Crystal; Space group; System; Functional; Remark; NQCC of ¹¹⁵In [MHz]; Voronoi atomic spin population ρ [electrons]
bixbyite In2O3; -; V_In center, charge +1, spin 1, on the In site with 6 O at a mean 2.19 Å, about C1 symmetry, nucleus: In with 6 O at 2.12 to 2.47 Å, 4.17 Å from the atom with the most spin, mean of 2 alike; r2SCAN on HSE06 geometries; "a lower, rearranged state exists; the state is in doubt"; 199; -0.001
InGaZnO4; P2/m; Si on Ga's site next to a vacancy of In, Ga and Zn ordered in rows, charge -1, spin 1/2, on the In site with 6 O at a mean 2.19 Å, about C1 symmetry, nucleus: In with 6 O at 2.09 to 2.25 Å, 2.24 Å from the atom with the most spin; r2SCAN on HSE06 geometries; -; 148; -0.006